{"formula": "GaN", "case": "substitutional P impurity at the N site neighboring a substitutional As impurity at the N site, charge +1, spin 1/2, about C1 symmetry, nucleus: Ga with 2 N at 1.87 Å, 1 P at 2.23 Å and 1 As at 2.30 Å, 2.3 Å from the atom with the most spin", "xc": "HSE06", "remark": "the sign means little, as η is near 1", "CQ(⁶⁹Ga) [MHz]": 39.1, "asymmetry parameter of the electric-field-gradient (EFG) tensor": 0.98}
{"formula": "β-Ga2O3", "sg": "C2/m", "case": "Hf on Ga's site next to Zn on Ga's site, charge +1, spin 1/2, on the Ga site with 4 O at a mean 1.84 Å and the Ga site with 6 O at a mean 2.00 Å, about C1 symmetry, nucleus: Ga with 6 O at 1.92 to 2.06 Å, 2.02 Å from the atom with the most spin", "xc": "PBEsol on HSE06 geometries", "remark": "the sign means little, as η is near 1", "CQ(⁶⁹Ga) [MHz]": 9.68}